DFT results

When Ag$_2$CaGe$_2$ (space group I4/mmm, No. 139) is calculated with r2SCAN, the phonon-limited resistivity at 300 K along the best direction in r2SCAN, with any correction for spin-orbit coupling is 8.46 μΩ cm.
When orthorhombic germanium monosulfide (space group Pnma, No. 62) (temperature: 300, mass of: S, mass: 79.0) is calculated with Boltzmann equation in r2SCAN+rVV10, with S's mass set to 79, the share of the lattice thermal conductivity that is tunnelling between modes at 300 K by the Boltzmann equation in r2SCAN, with one element's mass changed is 3.00 %, the share of the heat-carrying phonons' scattering that is by four-phonon collisions at 300 K by the Boltzmann equation in r2SCAN, with one element's mass changed is 9.0 %, the free path beyond which half of the heat is carried at 300 K by the Boltzmann equation in r2SCAN, with one element's mass changed is 21.1 nm, the lattice thermal conductivity along a at 300 K by the Boltzmann equation in r2SCAN, with one element's mass changed is 1.60 W/(m K), the lattice thermal conductivity along b at 300 K by the Boltzmann equation in r2SCAN, with one element's mass changed is 10.51 W/(m K) and the lattice thermal conductivity along c at 300 K by the Boltzmann equation in r2SCAN, with one element's mass changed is 4.08 W/(m K).
We ran r2SCAN, from the optical spectrum on B$_2$Ta$_3$ (space group P4/mbm, No. 127) and found that its plasma energy of the free electrons is 4.76 eV.
We ran r2SCAN on a (221)-oriented surface of CsCl-type FeV and found that its surface energy is 2.73 J/m2.
We ran r2SCAN on O$_4$TaTl$_3$ (space group P6$_3$, No. 173) and found that its density is 7.04 g/cm³ and its energy above competing phases is 54 meV/atom.
We ran r2SCAN on a (401)-oriented surface of Ge$_4$InPd$_2$Y$_4$ (space group C2/m, No. 12) and found that its work function is 3.63 eV.
When Lu$_5$Ni$_2$Sb (space group I4/mcm, No. 140) is calculated with r2SCAN, the bulk modulus is 75 GPa.
When AlGeO$_3$ (space group P-31m, No. 162) is calculated with HSE06, the electronic permittivity is 3.20, the lowest optical vibration at Γ is 203 cm⁻¹ and the highest vibration at Γ, with the longitudinal shift is 865 cm⁻¹.
We ran r2SCAN on O$_4$Y$_2$ (space group C2/m, No. 12) and found that its calculated band gap is 4.40 eV.
When the (100) surface of PdSnSe2 (space group Imma) is calculated with r2SCAN+rVV10, the ionization energy is 4.85 eV.
When CuIn3P2Te2 (space group P-4m2) is calculated with HSE06, the calculated least direct gap is 0.79 eV, the density is 5.38 g/cm³ and the energy above competing phases is 14 meV/atom.
We ran r2SCAN on Mo$_2$C (dimolybdenum carbide) (space group P-31m, No. 162) and found that its ratio of the second-greatest to the greatest of the three principal plasma energies is 1, its share of sunlight that a flat surface absorbs is 38 %, its transmittance of daylight through a film 10 nm thick is 18 %, its plasmonic quality −ε1/ε2 at 633 nm is 0.00, its reflectance at 633 nm is 57 % and its contrast of the reflectance between polarisations at 633 nm is 4 points.